Within PBEsol ΔSCF on HSE06 geometries, an O atom (bonded to 3 Zn at 1.91 to 2.07 Å and 1 Ga at 1.94 Å; 2.8 Å into the amorphous InGaZn4O7 from the interface) in a stack of all-amorphous HfO2-on-InGaZn4O7 stack (remark: atoms' shifts narrowly missed their lab check; one small model of the interface) is found to have an O 1s chemical shift from the average binding energy in the bulk-like region of the amorphous InGaZn4O7 of -0.09 eV, an initial-state (IS) term of the O 1s core-level shift (CLS) with the mean line inside the amorphous InGaZn4O7 taken as zero of -0.26 eV and a final-state term of ΔEB(O 1s) relative to the mean line inside the a-InGaZn4O7 of 0.17 eV.